Calculated properties

non-crystalline Ta–Al–Hf–O (11.3 at.% Ta, 11 at.% Al, 11 at.% Hf and 66.7 at.% O)
functional: r2SCAN
remark: a learned potential made the glass
low-frequency dielectric constant: 14.7

amorphous As27Ga10Ge8S55
functional: r²SCAN+D3
remark: a learned potential made the glass
E_form: -0.242 eV/atom

amorphous Ge32Si11S38.2Te18.8
functional: r²SCAN+D3
remark: a learned potential made the glass
E_form: -0.240 eV/atom

non-crystalline GeSiTe (atomic ratio Ge:Si:Te = 33:34:33)
functional: r²SCAN+rVV10
remark: a learned potential made the glass
density ρ: 4.602 g/cm^3
modulus of elasticity: 47.4 GPa
mean coordination number ⟨r⟩: 3.33
average bond length: 2.511 Å
E_form: 0.110 eV/atom

non-crystalline Si–Al–B–O–N (26.8 at.% Si, 6.8 at.% Al, 2.1 at.% B, 59.2 at.% O and 5.1 at.% N)
functional: r2SCAN
remark: a learned potential made the glass
low-frequency dielectric constant: 4.84

non-crystalline Zr–Hf–Si–O (24.3 at.% Zr, 6.3 at.% Hf, 2.7 at.% Si and 66.7 at.% O)
functional: r²SCAN with HSE06's shift
remark: a learned potential made the glass
calculated Tauc bandgap E_g: 5.19 eV
index of refraction at 633 nm: 2.128

non-crystalline Hf–Mg–Si–O (22.7 at.% Hf, 7.9 at.% Mg, 5.4 at.% Si and 64 at.% O)
functional: r²SCAN with HSE06's shift
remark: a learned potential made the glass
calculated Tauc bandgap E_g: 5.64 eV
index of refraction at 633 nm: 1.929

non-crystalline Ta–Ge–Al–O (17.9 at.% Ta, 9.6 at.% Ge, 3.4 at.% Al and 69.1 at.% O)
functional: r²SCAN+rVV10
remark: a learned potential made the glass
density ρ: 6.210 g/cm^3
modulus of elasticity: 88.4 GPa
mean coordination of the cations: 5.05
average bond length: 1.890 Å
E_form: -2.66 eV/atom

non-crystalline Si–B–P–O (21.8 at.% Si, 6.7 at.% B, 5 at.% P and 66.4 at.% O)
functional: r²SCAN with HSE06's shift
remark: a learned potential made the glass
calculated Tauc bandgap E_g: 7.98 eV
index of refraction at 633 nm: 1.468

amorphous Zr60Lu20Y11La9 oxide
functional: r²SCAN with HSE06's shift
remark: a learned potential made the glass
calculated Tauc bandgap E_g: 5.16 eV
index of refraction at 633 nm: 2.114

non-crystalline Sn–Si–O (24.7 at.% Sn, 8.7 at.% Si and 66.7 at.% O)
functional: r²SCAN with HSE06's shift
remark: a learned potential made the glass
calculated Tauc bandgap E_g: 2.83 eV
index of refraction at 633 nm: 1.918

non-crystalline In–Si–Sn–O (21 at.% In, 10.3 at.% Si, 5.5 at.% Sn and 63.2 at.% O)
functional: r2SCAN
remark: a learned potential made the glass
low-frequency dielectric constant: 11.4

amorphous Si50P28Ti15B7 oxide
functional: r2SCAN
remark: a learned potential made the glass
low-frequency dielectric constant: 5.57

non-crystalline Hf–Si–Al–Zr–O (17.7 at.% Hf, 9.2 at.% Si, 3.7 at.% Al, 3.4 at.% Zr and 66 at.% O)
functional: r2SCAN
remark: a learned potential made the glass
low-frequency dielectric constant: 13.1

amorphous Si80Al12Ca8 oxide
functional: r2SCAN
remark: a learned potential made the glass
low-frequency dielectric constant: 4.70

non-crystalline Sn–Hf–O (26.7 at.% Sn, 6.7 at.% Hf and 66.7 at.% O)
functional: r2SCAN
remark: a learned potential made the glass
low-frequency dielectric constant: 15.0

non-crystalline GaGeSe (atomic ratio Ga:Ge:Se = 17:23:60)
functional: r2SCAN
remark: a learned potential made the glass
low-frequency dielectric constant: 12.3

non-crystalline Hf–La–Al–O (18.2 at.% Hf, 13.8 at.% La, 4.4 at.% Al and 63.6 at.% O)
functional: r²SCAN+rVV10
remark: a learned potential made the glass
density ρ: 7.533 g/cm^3
modulus of elasticity: 114 GPa
mean coordination of the cations: 6.30
average bond length: 2.244 Å
E_form: -3.71 eV/atom

non-crystalline Al–Si–Y–O (14.3 at.% Al, 12.4 at.% Si, 10.9 at.% Y and 62.5 at.% O)
functional: HSE06
remark: a learned potential made the glass
calculated bandgap with tail states: 5.67 eV

non-crystalline Al–Si–La–O–N (27.1 at.% Al, 8 at.% Si, 4.8 at.% La, 52.9 at.% O and 7.2 at.% N)
functional: r2SCAN
remark: a learned potential made the glass
low-frequency dielectric constant: 10.2

non-crystalline Si–Zn–Ge–O (20.3 at.% Si, 12.8 at.% Zn, 4.5 at.% Ge and 62.4 at.% O)
functional: r2SCAN
remark: a learned potential made the glass
low-frequency dielectric constant: 6.35

non-crystalline Si–Al–O–N (36.2 at.% Si, 2.7 at.% Al, 29.9 at.% O and 31.1 at.% N)
functional: r²SCAN with HSE06's shift
remark: a learned potential made the glass
calculated Tauc bandgap E_g: 5.17 eV
index of refraction at 633 nm: 1.718

non-crystalline Zr–Hf–O–N (21.9 at.% Zr, 15.8 at.% Hf, 36.1 at.% O and 26.2 at.% N)
functional: r2SCAN
remark: a learned potential made the glass
low-frequency dielectric constant: 27.3

non-crystalline Hf–La–Ta–Sr–O (13.9 at.% Hf, 8.7 at.% La, 8 at.% Ta, 4.2 at.% Sr and 65.2 at.% O)
functional: r2SCAN
remark: a learned potential made the glass
low-frequency dielectric constant: 18.7

amorphous Si oxynitride with 64% N
functional: r²SCAN+rVV10
remark: a learned potential made the glass
density ρ: 2.898 g/cm^3
modulus of elasticity: 199 GPa
mean coordination of the cations: 4.04
average bond length: 1.711 Å
E_form: -1.64 eV/atom

non-crystalline SiN0.099 (2.375 g/cm3)
functional: r2SCAN
remark: a learned potential made the glass
low-frequency dielectric constant: 15.4

non-crystalline Zn–Hf–Sn–O (26.6 at.% Zn, 12.7 at.% Hf, 3 at.% Sn and 57.8 at.% O)
functional: r²SCAN with HSE06's shift
remark: a learned potential made the glass
index of refraction at 633 nm: 2.047

non-crystalline BN:H (43 at.% B, 30 at.% N and 27 at.% H, 2.879 g/cm3)
functional: r²SCAN+rVV10
remark: a learned potential made the glass
modulus of elasticity: 493 GPa
mean coordination number ⟨r⟩: 4.21
average bond length: 1.571 Å
E_form: -0.377 eV/atom
pressure (p): 34 GPa

non-crystalline Si–Al–O–N (33.6 at.% Si, 5 at.% Al, 35 at.% O and 26.4 at.% N)
functional: r²SCAN+rVV10
remark: a learned potential made the glass
density ρ: 2.721 g/cm^3
modulus of elasticity: 147 GPa
mean coordination of the cations: 4.00
average bond length: 1.702 Å
E_form: -2.07 eV/atom

amorphous Al47Ca36Si17 oxide
functional: r²SCAN with HSE06's shift
remark: a learned potential made the glass
calculated Tauc bandgap E_g: 5.76 eV
index of refraction at 633 nm: 1.669

amorphous Al50Si35Zr15 oxide
functional: r²SCAN+rVV10
remark: a learned potential made the glass
density ρ: 3.111 g/cm^3
modulus of elasticity: 109 GPa
mean coordination of the cations: 4.58
average bond length: 1.819 Å
E_form: -3.16 eV/atom

amorphous In44Ga37Sn19 oxide
functional: r²SCAN+rVV10
remark: a learned potential made the glass
density ρ: 6.284 g/cm^3
modulus of elasticity: 111 GPa
mean coordination of the cations: 5.28
average bond length: 2.054 Å
E_form: -1.85 eV/atom